{"compound": "SnSi3O6", "space_group": "R3", "system": "R3 order with 50% unlike pairs", "method": "HSE06", "remark": "doubtful: it includes the strain energy of another functional's geometry", "total energy with respect to the R3 configuration with 46% unlike-atom pairs [meV atom⁻¹]": -227.3}
{"compound": "GeHfMg2O6", "space_group": "R3, #146", "system": "R3 order with 100% unlike pairs", "method": "rMS-RPBEl", "remark": "doubtful: it includes the strain energy of another functional's geometry", "total energy with respect to the R3 configuration with 46% unlike-atom pairs [meV atom⁻¹]": 8.107}